First-principles data

amorphous CaZrTiP (atomic ratio Ca:Zr:Ti:P = 59:20:16:5) / r2SCAN (remark: a learned potential made the glass; the alloy has partly unmixed) / KG electrical resistivity at 300 K 159 uOhm cm